First-principles data

formula	space group	functional	result
TiSi3C4	P3m1	PET-OMAD-S (machine-learned potential)	lowest Γ-point phonon frequency excluding acoustic modes (imaginary reported as negative) 115.8 cm-1; average lattice thermal conductivity at 300 K 139.0 W/m-K; lattice thermal conductivity perpendicular to the c axis at 300 K 176.9 W/m-K; κL along the c axis at 300 K 63.26 W/m-K; Tr(κL)/3 at 300 K with zero isotopic mass variance 156.7 W/m-K
Cs2Au2Zn2TeSe3	Cm	PBEsol	electron band mass 0.27 m_0